Computed values

trigonal Hf5NbCN5 in P3m1, substitutional Ti impurity at the Hf site (Ti_Hf) (site 4 of 5), site fraction 1/15 by DFT-PBE -> substitution energy 0.22 eV
In3Al2NAs4 in Cm, Zn substituting for Al (site 2 of 2), 1 in 6 by DFT (r2SCAN) (remark: doubtful: it includes the strain energy of another functional's geometry) -> substitution energy 1.12 eV
trigonal GaAl2P3 in P3m1, substitutional Cd impurity at the Ga site (Cd_Ga), site fraction 1/4 by PET-MAD-S 1.6+D3(BJ) (machine-learned potential) -> substitution energy 1.46 eV
MoSi2-type Hf2Cu in I4/mmm, substitutional Ti impurity at the Hf site (Ti_Hf), site fraction 1/18 by DFT-PBE -> substitution energy 0.19 eV
Zn5S2Se2Te in Imm2, Sb substituting for Se (site 2 of 2), 1 in 6 by DFT-PBEsol -> substitution energy 2.56 eV
rhombohedral ZrSiC2 in R3m, substitutional Ga impurity at the Si site (Ga_Si), site fraction 1/7 by DFT-PBEsol -> substitution energy 1.60 eV
SrAgAs in P63/mmc, Cd substituting for Ag, 1 in 8 by SevenNet-l3i5 (machine-learned potential) -> substitution energy 0.20 eV
FeSi-type CoGe, substitutional Zn impurity at the Ge site (Zn_Ge), site fraction 1/16 by DFT-PBEsol -> substitution energy 0.44 eV
hexagonal TaNb2P3 in P-6m2, substitutional Mn impurity at the Nb site (Mn_Nb), site fraction 1/8 by DFT (r2SCAN) (remark: doubtful: it includes the strain energy of another functional's geometry) -> substitution energy 2.09 eV
orthorhombic NbW2MoSe8 in Pmm2, substitutional Cl impurity at the Se site (Cl_Se) (next to 2 Mo and 1 W), site fraction 1/16 by MACE-MPA-0 (machine-learned potential) (remark: doubtful: it includes the strain energy of another functional's geometry) -> substitution energy 0.62 eV
Co3NiSi8 in Pmmm, As substituting for Si (next to 4 Co), 1 in 16 by DFT (r2SCAN) -> substitution energy 0.86 eV
trigonal SnSiGe2 in P3m1, substitutional As impurity at the Ge site (As_Ge) (site 1 of 6), site fraction 1/18 by PET-OMat-S (machine-learned potential) -> substitution energy 0.26 eV
rhombohedral TiNbC2 in R-3m, substitutional W impurity at the Ti site (W_Ti), site fraction 1/7 by DFT (LDA) (remark: doubtful: it includes the strain energy of another functional's geometry) -> substitution energy 1.72 eV
InGaAl2N4 in P-42m, Pb substituting for Ga, 1 in 4 by WC (remark: doubtful: it includes the strain energy of another functional's geometry) -> substitution energy 3.62 eV
Ti3Ta2Si3 in Ama2, As substituting for Si (site 3 of 3), 1 in 12 by rev-vdW-DF2 (remark: doubtful: it includes the strain energy of another functional's geometry) -> substitution energy 0.12 eV
orthorhombic SnGeSiN4 in Imma, substitutional Al impurity at the Ge site (Al_Ge), site fraction 1/4 by DFT-PBE -> substitution energy -1.31 eV